First-principles data

compound & symmetry & case & method & remark & lowest ω$_{opt}$(Γ) (< 0 if imaginary) [cm^-1] \\
\hline
monoclinic Ag$_3$NiPt$_2$ & C2/m, monoclinic & - & PET-OMat-S (machine-learned potential) & - & 65.94 \\
C7H11NO4 & P21 & at 4 GPa & rVV10 & - & 43.87 \\
rhombohedral AuCu$_2$Fe & R$\bar{3}$m, rhombohedral & - & EAM (force field) & - & 52.23 \\
hexagonal Cu$_6$MnMo & P$\bar{6}$m2, hexagonal & - & MACE-MPA-0 (machine-learned potential) & not the ground state & 72.24 \\
Nb4Li3 & P6/mmm & - & PBEsol & - & -119.3 \\
tetragonal GaAlCu$_2$Y & I4mm, tetragonal & - & SevenNet-l3i5 (machine-learned potential) & - & 52.51 \\
NbCoNiCu & Pmmm & - & HSE06 & - & 139.2 \\
Ti2Ag3 & Cmcm & - & PET-OMat-S (machine-learned potential) & - & 79.40 \\
C2F6Hg2O6S2 & P-1 & - & SevenNet-0+D3(BJ) (machine-learned potential) & - & 24.88 \\
orthorhombic AlV$_2$ & Cmcm, orthorhombic & - & PBEsol & - & 159.8 \\
tetragonal ZnNiRhTa & I$\bar{4}$m2, tetragonal & - & PET-OMat-S (machine-learned potential) & - & 122.3 \\
TaSn2S6 & R-3 & - & rVV10 & - & -62.12 \\